Computed values

crystal; symmetry; method; result
tetragonal perovskite KNbO3; -; HSE06; computed direct band gap 3.83 eV
RbHf7N8; P-6m2, no. 187; r2SCAN; "shear modulus of elasticity 122 GPa; Young's modulus (Y) 306 GPa"
SnGe6Si; I-4; r²SCAN+rVV10; "shear modulus of elasticity 51 GPa; Young's modulus (Y) 124 GPa"
K4SnS4; P-43n, no. 218; r²SCAN+rVV10; net magnetic moment μ 0.00 μB/atom